Calculated properties

## PdZn7 (Fm-3m)
PBEsol results
mean atomic volume: 13.8 Å^3/atom